Calculated properties

r2SCAN+rVV10//rev-vdW-DF2 run on the reaction RuHCl3* + H* → RuCl3* + H2* on Ru(0001) (remark: the same calculation in rev-vdW-DF2 missed its lab check; only an estimate, as no saddle converged; further bonds break past the saddle) finished: E_act vs. separately adsorbed reactants = 1.38 eV
r2SCAN+rVV10 run on AlMeCl2 adsorbed on bare Si(100), with buckled dimers (p(2×2)), adsorbed without dissociation, 0.85/nm² (remark: at best metastable, as a reacted form is lower in r2SCAN+rVV10) finished: total Bader charge summed over the adsorbate atoms, net of nuclear charge = -0.07 e, adsorption-induced vacuum level shift = -0.44 eV
r2SCAN + spin-orbit coupling run on A15 Zr₃Au, relaxed using the r2SCAN functional finished: Sharvin conductance per unit area through the (001) plane = 0.486 ×10¹⁵ S/m², Sharvin conductance per unit area through the (110) plane = 0.522 ×10¹⁵ S/m², Sharvin conductance per unit area through the (111) plane = 0.538 ×10¹⁵ S/m²
r2SCAN ΔSCF on r2SCAN+rVV10 geometries run on bare (100) face of TiN, surface Ti atom (bonded to 5 N, and to C of the adsorbate; 0.1 Å below the adsorbate-free surface's top heavy atom) beside intact adsorbed AlEt3, adsorbate coverage of 0.86 per nm² (remark: its lab check passed, but had no case like this) finished: XPS chemical shift of Ti 2p3/2 from the substrate component = 0.05 eV, initial-state contribution to the Ti 2p3/2 core-level shift relative to the substrate peak = 0.12 eV, final-state term of ΔEB(Ti 2p3/2) relative to the substrate peak = -0.07 eV
DD-r2SCAN run on α-quartz silica, C-on-Si substitution, lowest-energy configuration for each charge state (remark: the supercell may bias an open shell's anisotropy; not checked against measurements) finished: lowest principal value of the defect elastic dipole, q = +1, Fermi energy at the valence-band maximum (expansion positive) = -7.2 eV, median eigenvalue of Pij for q = +1 and EF = Ev (positive = lattice expansion) = -5.6 eV, most positive principal value of the elastic dipole tensor for charge state +1, Fermi level pinned at the VBM (positive for an expansive defect) = 2.6 eV
DD-PBE0 run on interstitial H in amorphous InGaZnO4 of low density (4.75 g/cm³), 168-atom sample no. 1 (remark: a learned potential made the glass; not checked against measurements) finished: depth of the (+1/-1) level below the conduction band edge with each charge state at its most stable site and only the hydride counted at -1 = 0.13 eV, depth of the thermodynamic transition level ε(+1/-1) below the CBM, using the most stable site for each charge = 0.35 eV
RPBE run on Mo in Im-3m, in tension along [110], other stresses relaxed (remark: the same calculation in r2SCAN missed its lab check; in r2SCAN an instability sets in before the peak) finished: ideal tensile strength (first maximum of the true stress) = 39.4 GPa
r2SCAN+rVV10 run on pristine Co(0001) surface, reaction MoF6 → MoF5* + F* (dissociative adsorption), surface cell area 0.84 nm² finished: change in the pre-reaction adsorption energy on including ZPE = -0.03 eV, ΔE_ZPE of the product state, referenced to the separated reactants = -0.02 eV
r2SCAN+rVV10 run on clean α-Al₂O₃(0001) surface, surface O atom (bonded to 2 Al, and to Si of the adsorbate; 0.1 Å above the adsorbate-free surface's top heavy atom; one of 3 alike) beside reacted SiBr4 (split into Br3Si (on Al and O) and Br (on Al)), adsorbate coverage of 0.73 per nm² (remark: other products may be lower) finished: O-Al bond length (min) = 1.81 Å, distance from O to its farthest bonded Al neighbor = 1.94 Å, O(surface)-Si(adsorbate) bond distance = 1.76 Å
r2SCAN ΔSCF on r2SCAN+rVV10 geometries run on bare MgO(100), Zn atom (bonded to 2 C, and to O of the surface) of intact adsorbed ZnEt2, coverage 0.71 per nm² (remark: not checked against measurements) finished: core-level Zn 2p3/2 binding-energy shift (relative to Zn bonded to 2 C in gaseous ZnEt2) = -2.20 eV, initial-state part of the Zn 2p3/2 shift (relative to Zn bonded to 2 C in gaseous ZnEt2) = -1.05 eV, final-state (screening) part of the Zn 2p3/2 shift (relative to Zn bonded to 2 C in gaseous ZnEt2) = -1.15 eV
r2SCAN+rVV10 run on wurtzite GaN with Nd on 25% of the cation sites, stress-free, one quasi-random Ga36Nd12N48 cell, single domain finished: clamped-ion e33 = -0.93 C/m², internal-strain contribution to the piezoelectric constant e33 = 2.08 C/m², C33 (clamped-ion) = 351 GPa
binary-encounter-Bethe (BEB) theory on Hartree-Fock orbitals with an ωB97M-V threshold run on gaseous TiI4, name: titanium tetraiodide (remark: not checked against measurements; Hartree-Fock's electronic state may differ from DFT's) finished: rate coefficient for ionization by electron impact (Maxwell–Boltzmann distribution, k_BT_e = 2 eV) = 1.2e-15 m³/s, rate coefficient for ionization by electron impact (Maxwell–Boltzmann distribution, k_BT_e = 3 eV) = 8.7e-15 m³/s, rate coefficient for ionization by electron impact (Maxwell–Boltzmann distribution, k_BT_e = 5 eV) = 4.8e-14 m³/s, rate coefficient for ionization by electron impact (Maxwell–Boltzmann distribution, k_BT_e = 10 eV) = 2.1e-13 m³/s
r2SCAN on HSE06 geometries run on monoclinic zirconia, Mg-on-Zr substitution, charge -1, spin 1/2, about C1 symmetry, nucleus: Zr with 7 O at 2.03 to 2.25 Å, 2.2 Å from the atom with the most spin (remark: this charge is never the stable one) finished: ⁹¹Zr quadrupole coupling constant CQ = 14.7 MHz, Voronoi spin population of the atom = -0.014 electrons
PBEsol run on SrZn₂ in Imma, orthorhombic, crystal structure from r2SCAN, cell edges a, c, b in order of increasing length finished: ⟨vF⟩ = 5.42 ×10⁵ m/s
ωB97M-V//r2SCAN+rVV10 run on OH-terminated amorphous HfO₂ (6.7 OH nm⁻²), tetrakis(dimethylamido)hafnium adsorbed on a full inhibitor layer of 3-hexyne (bound by hexyne + H* → C6H11*; 2.5 per nm²), less one molecule per cell,, 1.19 nm² surface unit cell (remark: not checked against measurements; one patch of a glass that a learned potential made) finished: energy change on adsorption of the intact molecule (negative if bound) = -1.19 eV
RPBE//rev-vdW-DF2 run on atomic Cl adsorbed on Si-terminated C54-TiSi2(111) (remark: the same calculation in rev-vdW-DF2 missed its lab check) finished: binding energy to the surface (negative if bound) = -2.87 eV, ΔEf [HCl(g)/H₂(g) reference] = -0.67 eV
r2SCAN-D4/SMD//B3LYP-D4 run on oxidation by aqueous H₂O₂ of the Si–Si bond in silicon modeled as a SiH₂(OH)–Si(OH)₃ cluster, microsolvated by 3 additional H2O, etchant at 1 M, multistep oxidative route, not the lowest identified (remark: this method missed its lab check) finished: Gibbs energy of activation at 25 °C taken as the largest increase from the reactants or any preceding minimum = 56.5 kJ mol⁻¹
a collision-limit estimate on ωB97M(2)//PBE0-D3(BJ) run on gas-phase reaction WF6(PMe3) → WF6 + PMe3 (remark: not checked against measurements) finished: log10 k∞ (s⁻¹), upper bound, 200 °C = 11.0, log10 k∞ (s⁻¹), upper bound, 300 °C = 12.1, log10 k∞ (s⁻¹), upper bound, 400 °C = 12.9
r2SCAN run on TaN in P-6m2, WC-type structure, in compression along [2-1-10], other stresses relaxed finished: stiffness of the softest long-wavelength acoustic mode at 16% compressive strain = 92.3 GPa, stiffness of the softest long-wavelength acoustic mode at 20% compressive strain = 22.0 GPa
LC-ωPBE-D3(BJ)/SMD//B3LYP-D4 run on aqueous cleavage of the Si-O bond of Si(OH)2-O in the ring Si(OH)2O(SiH2O)4 (a cluster model of SiO2) by water (helped by H3PO4), with 3 extra explicit water molecules and 1 M etchant, via an associative route other than the lowest route identified (remark: this method missed its lab check) finished: Gibbs energy of activation at 25 °C taken as the largest increase from the reactants or any preceding minimum = 83.5 kJ mol⁻¹
PBEsol run on S-doped Rh Σ5 (210)[001] symmetric tilt grain boundary (fcc), 1 solute atom per 0.81 nm² (remark: the same calculation in r2SCAN missed its lab check) finished: solute segregation energy to the lowest-energy site from a substitutional site in bulk Rh (negative if bound) = -1.75 eV
PBE0-D3(BJ)//ωB97X-D3(BJ) run on SiCl₂I⁻ formation by electron attachment to gas-phase SiFCl₂I with loss of a neutral fluorine atom (remark: not checked against measurements) finished: thermodynamic threshold (T = 0 K) = 3.23 eV
CCSD(T)//ωB97X-D3(BJ) run on MoClBr₃ + Br⁺ + 2e⁻ channel in the electron ionization of gas-phase MoClBr₄ (remark: not checked against measurements; some of this molecule's thresholds have a large triples correction) finished: thermodynamic threshold (T = 0 K) = 12.93 eV
r2SCAN+rVV10 run on SiH2(NEt2)2 adsorbed on β-Si3N4(0001) with 6.0 F and 6.0 NH per nm², adsorbed without dissociation, 0.67/nm² (remark: not checked against measurements) finished: ΔE_ads (negative means binding) = -0.75 eV